| Formula | Case | Functional | Si vacancy migration barrier along the lowest-energy path (machine-learning potential) [eV] |
|---|---|---|---|
| C54-TiSi₂ | ion: Si, by: vacancy, directions: 1 | a learned potential (on structures that it relaxed and DFT didn't) | 0.37 |